LaCoSi2 (Cmcm) / HSE12s / average DOS within approximately ±0.2 eV of the Fermi level 0.223 states/eV per atom / spin polarization near the Fermi level -9.61 % / largest local magnetic moment (spin contribution) 1.970 Bohr magnetons